Ca2Pt4Ga3Bi (space group P-4m2, No. 115)
functional: r2SCAN
mean Bader effective charge QB of Ca: 1.47 e
mean Bader effective charge QB of Pt: -1.15 e
mean Bader effective charge QB of Ga: 0.46 e
mean Bader effective charge QB of Bi: 0.27 e

La2CuAu (space group Amm2)
functional: r2SCAN
unscreened intraband plasma energy: 3.63 eV
minimum principal-axis bare plasma energy ħω_p,min: 3.57 eV
position of the lowest plasmon resonance: 11.62 eV
plasmonic FOM (−Re ε/Im ε) at 633 nm: 0.78
solar energy absorption of an opaque layer: 37 %
T_vis of a 10 nm film: 42 %

Zn3ScGaO6 (space group R3m, No. 160)
functional: r2SCAN
electron effective mass: 0.34 m0

Sr3Ge2O7 (space group I4/mmm)
functional: r2SCAN
valence-band hole effective mass within the ab plane: 3.5 m0
hole effective mass along [001]: 1.9 m0

Tl2BaBe2F8 (space group R-3m, No. 166)
functional: r2SCAN+rVV10
valence-band hole effective mass within the ab plane: 3.2 m0
hole effective mass along [001]: 11 m0

Ti2Ni2Al (space group P42/mnm, No. 136)
functional: r2SCAN
mean Bader effective charge QB of Ti: 1.36 e
mean Bader effective charge QB of Ni: -1.64 e
mean Bader effective charge QB of Al: 0.55 e

Y6C2PSe3 (space group C2/m, No. 12)
functional: r2SCAN
mean atomic volume: 21.3 Å^3/atom

Ca2Pd3PtSb4 (space group P-4m2, No. 115)
functional: r2SCAN
spectral extent of optical hyperbolicity: 0.00 eV
average imaginary part of the interband relative permittivity (800–2500 nm): 38

Tl2PuF6 (space group Immm)
functional: r2SCAN+U
absolute local spin moment on Pu including SOC: 3.40 Bohr magnetons
total spin magnetization with SOC: 3.86 μB per formula unit

Ga2GeBr8 (space group C2/m, No. 12)
functional: HSE06
computed min. direct gap: 3.89 eV
computed E_gap with SO coupling: 3.57 eV

Y4PdGa3 (space group Pmm2, No. 25)
functional: r2SCAN
compression modulus: 74 GPa

AgRhSe4 (space group P2/m, No. 10)
functional: r2SCAN
imaginary part of the interband dielectric function at 0.5 eV: 2.9
imaginary part of the interband dielectric function at 0.75 eV: 15
imaginary part of the interband dielectric function at 1 eV: 19
imaginary part of the interband dielectric function at 1.25 eV: 23
imaginary part of the interband dielectric function at 1.5 eV: 24
imaginary part of the interband dielectric function at 2 eV: 17